ZrTa5Nb4 (space group P4/mmm, No. 123) by DFT-r2SCAN → mean Bader basin volume (Zr) 16.7 Å³, mean Bader basin volume (Ta) 19.9 Å³, mean Bader basin volume (Nb) 17.3 Å³
PdSiTe4 (space group Cmc21, No. 36) by r²SCAN+rVV10 → mean Bader basin volume (Pd) 19.1 Å³, mean Bader basin volume (Si) 16.6 Å³, mean Bader basin volume (Te) 33.2 Å³
MnTe2O5 (space group Pbcn) by r²SCAN+U → mean Bader basin volume (Mn) 10.3 Å³, mean Bader basin volume (Te) 18.1 Å³, mean Bader basin volume (O) 15.6 Å³
Sr3Si4 (space group P42/mnm) by DFT-r2SCAN → mean Bader basin volume (Sr) 21.0 Å³, mean Bader basin volume (Si) 31.7 Å³
Mg3Au2In (space group P4/mmm, No. 123) by DFT-r2SCAN → mean Bader basin volume (Mg) 6.2 Å³, mean Bader basin volume (Au) 31.2 Å³, mean Bader basin volume (In) 34.5 Å³
V6O11F (space group P1, No. 1) by r²SCAN+U → mean Bader basin volume (V) 7.1 Å³, mean Bader basin volume (O) 11.6 Å³, mean Bader basin volume (F) 11.0 Å³
CaSc2Cu4Si4 (space group Immm, No. 71) by DFT-r2SCAN → mean Bader basin volume (Ca) 12.6 Å³, mean Bader basin volume (Sc) 10.8 Å³, mean Bader basin volume (Cu) 14.7 Å³, mean Bader basin volume (Si) 19.7 Å³
CuMn5O12 (space group C2/m, No. 12) by r²SCAN+U+rVV10 → mean Bader basin volume (Cu) 7.3 Å³, mean Bader basin volume (Mn) 6.8 Å³, mean Bader basin volume (O) 12.2 Å³
Nb2CoPt5 (space group Amm2, No. 38) by DFT-r2SCAN → mean Bader basin volume (Nb) 11.8 Å³, mean Bader basin volume (Co) 11.3 Å³, mean Bader basin volume (Pt) 17.4 Å³
Sr2SnS4 (space group Pnma, No. 62) by r²SCAN+rVV10 → mean Bader basin volume (Sr) 19.6 Å³, mean Bader basin volume (Sn) 18.9 Å³, mean Bader basin volume (S) 37.7 Å³
KLi4Ag3Cl12 (space group Im-3, No. 204) by DFT-r2SCAN → mean Bader basin volume (K) 20.8 Å³, mean Bader basin volume (Li) 3.6 Å³, mean Bader basin volume (Ag) 18.1 Å³, mean Bader basin volume (Cl) 28.1 Å³
demicheleite-(Cl) (BiSCl) (space group Pnma, No. 62) by r²SCAN+rVV10 → mean Bader basin volume (Bi) 22.1 Å³, mean Bader basin volume (S) 26.0 Å³, mean Bader basin volume (Cl) 29.1 Å³